With PBEsol on r2SCAN+rVV10 geometries, we obtain for an isolated slab with 6 metal-atom layers built from bulk ferroelectric Pca21 ZrO2 in the (100) orientation (P ∥ c, 1 NH3(ads) per face, 26 Å² cell) (remark: not checked against measurements; sensitive to the arrangement of H) a magnitude of the vacuum-level step across the film of 0.00 eV.